| compound | space group | case | functional | remark | result |
|---|---|---|---|---|---|
| non-crystalline Al$_{2}$SiO$_{5}$ | - | one Kr atom | transition-state theory on rev-vdW-DF2 on r2SCAN+rVV10 geometries | not checked against measurements; a learned potential made the glass; uncertain by an order of magnitude or more; a real film may be far more permeable; in some cells one of the path's saddles is unconfirmed, so the barrier may be too low | median log10 gas permeability over 5 cells (mol·m⁻¹·s⁻¹·Pa⁻¹, dilute limit, 25 °C) -78.2; median log10 gas permeability over 5 cells (mol·m⁻¹·s⁻¹·Pa⁻¹, dilute limit, 200 °C) -54.7; median log10 gas permeability over 5 cells (mol·m⁻¹·s⁻¹·Pa⁻¹, dilute limit, 400 °C) -42.8; median log10 gas permeability over 5 cells (mol·m⁻¹·s⁻¹·Pa⁻¹, dilute limit, 900 °C) -30.7 |
| gold (Au) | Fm$\bar{3}$m, No. 225 | Cu solute atom at an Au lattice site, coherent TB on (111), | PBEsol on rescaled r2SCAN geometries (VASP) | not checked against measurements | segregation energy at the site closest to the fault plane (negative = bound) 0.017 eV; segregation energy at the lowest-energy site near the fault (negative = bound) 0.011 eV |
| c-indium(III) oxide | - | Sn-Zn pair (Sn$_\text{In}$–Zn$_\text{In}$), charge +1, spin 1/2, on the In site with 6 O at a mean 2.19 Å and the In site with 6 O at a mean 2.19 Å, about C1 symmetry, nucleus: Sn with 6 O at 2.06 to 2.14 Å, part of the defect, 5.67 Å from the atom with the most spin | r2SCAN on HSE06 geometries | a lower, rearranged state exists; the isotropic part lacks core polarization | isotropic component of the tin-119 hyperfine tensor 5.53 MHz; anisotropic part (A∥ − a)/2 of the ¹¹⁹Sn hyperfine interaction -0.12 MHz |
| otherwise clean Si0.5Ge0.5(001)-2×1, strained to the lattice of Si (−2.0%) | - | reaction SnH2* → SnH* + H* (decomposition of an adsorbed fragment; the group's H moves to a surface Ge atom that is bonded to its site) bridging neighbouring atoms of two dimers in one row (Si and Si), 2.36 nm² cell | rev-vdW-DF2//r2SCAN+rVV10 | not checked against measurements; one random arrangement of the alloy | E$_{rxn}$ to the product, at the best site located -0.51 eV |